First-principles data

Cd2 Mg1 Te6 Zn3 (P3m1); SevenNet-l3i5 (machine-learned potential); E_form -0.5 eV/atom